BiSbSe₃ in Pnma; a photodiode's simulation (drift-diffusion, with HSE06's gap and AMSET on r2SCAN's bands); photodiode 3 dB bandwidth: 1.59 GHz; product of 3 dB bandwidth and QE: 1.59 GHz; saturation current density J_sat: 419.7 A/cm²; quantum efficiency under 670 nm illumination: 100 %
ZrGeTe₄ in Cmc2₁; a photodiode's simulation (drift-diffusion, with HSE06's gap and AMSET on r2SCAN's bands); photodiode 3 dB bandwidth: 4.43 GHz; product of 3 dB bandwidth and QE: 4.43 GHz; saturation current density J_sat: 293.7 A/cm²; quantum efficiency under 780 nm illumination: 100 %
SrO₂H₂ in Pnma; a photodiode's simulation (drift-diffusion, with HSE06's gap and AMSET on r2SCAN's bands) (remark: for evenly absorbed light, since the calculation absorbs none); photodiode 3 dB bandwidth: 0.26 GHz; saturation current density J_sat: 59.6 A/cm²
W₂ScKO₈ in P3̄m1; a photodiode's simulation (drift-diffusion, with HSE06's gap and AMSET on r2SCAN's bands); photodiode 3 dB bandwidth: 1.11 GHz; product of 3 dB bandwidth and QE: 1.11 GHz; saturation current density J_sat: 77.5 A/cm²; quantum efficiency under 193 nm illumination: 100 %
BiPbO₂I in I4mm; a photodiode's simulation (drift-diffusion, with HSE06's gap and AMSET on r2SCAN's bands); photodiode 3 dB bandwidth: 2.94 GHz; product of 3 dB bandwidth and QE: 2.93 GHz; saturation current density J_sat: 1365.0 A/cm²
ZnMg₂Te₃ in Cc, wavelength: 355, thickness: 2000, diameter: 80, bias: 5, gap: HSE06, bands: semilocal, hole mobility: 270, shift: 0.58; a photodiode's simulation (drift-diffusion from r2SCAN+rVV10 and HSE06, with an input set by hand) (remark: with an input set by hand); photodiode 3 dB bandwidth: 11.14 GHz; quantum efficiency under 355 nm illumination: 100 %; product of 3 dB bandwidth and QE: 11.11 GHz; saturation current density J_sat: 827.2 A/cm²
SnZnAg₂Te₄ in I4̄, wavelength: 840, thickness: 500, diameter: 5, bias: 0, gap: HSE06, bands: semilocal; a photodiode's simulation (drift-diffusion, with HSE06's gap and AMSET on r2SCAN's bands); photodiode 3 dB bandwidth: 69.17 GHz; quantum efficiency under 840 nm illumination: 97 %; product of 3 dB bandwidth and QE: 67.37 GHz; saturation current density J_sat: 6884.5 A/cm²
SiSe in Pnma, wavelength: 940, thickness: 600, diameter: 5, bias: 1.2, gap: HSE06, bands: hse06; a photodiode's simulation (drift-diffusion, with HSE06's gap and carriers and r2SCAN+rVV10's spectrum); photodiode 3 dB bandwidth: 11.25 GHz; quantum efficiency under 940 nm illumination: 98 %; product of 3 dB bandwidth and QE: 11.02 GHz; saturation current density J_sat: 2151.6 A/cm²
ZrBa₆O₈ in Fm3̄m; a photodiode's simulation (drift-diffusion, with HSE06's gap and AMSET on r2SCAN's bands); photodiode 3 dB bandwidth: 1.63 GHz; product of 3 dB bandwidth and QE: 1.63 GHz; saturation current density J_sat: 265.9 A/cm²; quantum efficiency under 193 nm illumination: 100 %
ZrCuKS₃ in Cmcm; a photodiode's simulation (drift-diffusion, with HSE06's gap and AMSET on r2SCAN's bands); photodiode 3 dB bandwidth: 2.89 GHz; product of 3 dB bandwidth and QE: 2.0637 GHz; saturation current density J_sat: 1964.0 A/cm²
MgO in Fm-3m; a photodiode's simulation (drift-diffusion, with HSE06's gap and AMSET on r2SCAN's bands) (remark: for evenly absorbed light, since the calculation absorbs none); photodiode 3 dB bandwidth: 2.37 GHz; saturation current density J_sat: 544.5 A/cm²
Sn₃Cd₂O₈ in C2/m, wavelength: 332, thickness: 2000, diameter: 80, bias: 5, gap: HSE06, bands: semilocal; a photodiode's simulation (drift-diffusion, with HSE06's gap and AMSET on r2SCAN's bands); photodiode 3 dB bandwidth: 6.72 GHz; quantum efficiency under 332 nm illumination: 100 %; product of 3 dB bandwidth and QE: 6.72 GHz; saturation current density J_sat: 548.0 A/cm²
HfCa₂O₄ in Pbca, wavelength: 165, thickness: 2000, diameter: 50, bias: 3, gap: HSE06, bands: semilocal; a photodiode's simulation (drift-diffusion, with HSE06's gap and AMSET on r2SCAN's bands); photodiode 3 dB bandwidth: 2.14 GHz; quantum efficiency under 165 nm illumination: 100 %; product of 3 dB bandwidth and QE: 2.14 GHz; saturation current density J_sat: 291.8 A/cm²
MoSn₃O₆ in C2/c; a photodiode's simulation (drift-diffusion, with HSE06's gap and AMSET on r2SCAN's bands); photodiode 3 dB bandwidth: 2.75 GHz; product of 3 dB bandwidth and QE: 2.75 GHz; saturation current density J_sat: 1191.6 A/cm²
PtGeS in Pca2₁; a photodiode's simulation (drift-diffusion, with HSE06's gap and AMSET on r2SCAN's bands); photodiode 3 dB bandwidth: 9.62 GHz; product of 3 dB bandwidth and QE: 9.62 GHz; saturation current density J_sat: 774.6 A/cm²; quantum efficiency under 355 nm illumination: 100 %
Cu₂SiTe₃ in Cc; a photodiode's simulation (drift-diffusion, with HSE06's gap and AMSET on r2SCAN's bands); photodiode 3 dB bandwidth: 45.68 GHz; product of 3 dB bandwidth and QE: 45.68 GHz; saturation current density J_sat: 3777.0 A/cm²
Al₂CaO₄ in P2₁, wavelength: 193, thickness: 2000, diameter: 80, bias: 5, gap: HSE06, bands: semilocal; a photodiode's simulation (drift-diffusion, with HSE06's gap and AMSET on r2SCAN's bands); photodiode 3 dB bandwidth: 0.17 GHz; quantum efficiency under 193 nm illumination: 67 %; product of 3 dB bandwidth and QE: 0.11 GHz; saturation current density J_sat: 62.6 A/cm²
orthorhombic MgSiN2 in Pna21, wavelength: 248, thickness: 2000, diameter: 80, bias: 5, gap: HSE06, bands: semilocal, hole mobility: 5; a photodiode's simulation (drift-diffusion from r2SCAN and HSE06, with an input set by hand) (remark: with an input set by hand; for evenly absorbed light, since the calculation absorbs none); photodiode 3 dB bandwidth: 0.74 GHz; saturation current density J_sat: 161.7 A/cm²
Mo₂ScTlO₈ in P3̄m1; a photodiode's simulation (drift-diffusion, with HSE06's gap and AMSET on r2SCAN's bands); photodiode 3 dB bandwidth: 0.28 GHz; product of 3 dB bandwidth and QE: 0.28 GHz; saturation current density J_sat: 25.0 A/cm²; quantum efficiency under 193 nm illumination: 100 %
TeO₃ in R3̄c; a photodiode's simulation (drift-diffusion, with HSE06's gap and AMSET on r2SCAN's bands); photodiode 3 dB bandwidth: 0.62 GHz; product of 3 dB bandwidth and QE: 0.39 GHz; saturation current density J_sat: 172.1 A/cm²; quantum efficiency under 355 nm illumination: 63 %
rhombohedral YOF; a photodiode's simulation (drift-diffusion, with HSE06's gap and AMSET on r2SCAN's bands) (remark: for evenly absorbed light, since the calculation absorbs none); photodiode 3 dB bandwidth: 0.75 GHz; saturation current density J_sat: 273.1 A/cm²
orthorhombic BaSi2 in Pnma; a photodiode's simulation (drift-diffusion, with HSE06's gap and AMSET on r2SCAN's bands); photodiode 3 dB bandwidth: 1.35 GHz; product of 3 dB bandwidth and QE: 1.35 GHz; saturation current density J_sat: 89.4 A/cm²; quantum efficiency under 193 nm illumination: 100 %
anti-PbCl2-type Cs₂Se; a photodiode's simulation (drift-diffusion, with HSE06's gap and AMSET on r2SCAN's bands); photodiode 3 dB bandwidth: 1.65 GHz; product of 3 dB bandwidth and QE: 1.65 GHz; saturation current density J_sat: 141.3 A/cm²; quantum efficiency under 355 nm illumination: 100 %
Ba5NbN5 in Pbcm; a photodiode's simulation (drift-diffusion, with HSE06's gap and AMSET on r2SCAN's bands); photodiode 3 dB bandwidth: 1.47 GHz; product of 3 dB bandwidth and QE: 1.47 GHz; saturation current density J_sat: 152.2 A/cm²; quantum efficiency under 355 nm illumination: 100 %